DFT results

* first transition state in the aqueous cleavage of the Sn-O bond of Sn(OH)3-OSn(OH)2CH3 (a cluster model of a tin-oxo resist) by HCl, 3 further explicit waters, etchant at 1 mol/L, its parts already together, a path on which the metal first binds the new group; at this point: Sn-Cl forms: ωB97M-V/SMD//B3LYP-D4 Sn-O Wiberg bond order (bond to the leaving group) 0.37, Sn-Cl Wiberg bond order (forming bond) 0.14